Ba2FeO2F2 (I4/mmm) by GGA-PBEsol -> bulk modulus B 79 GPa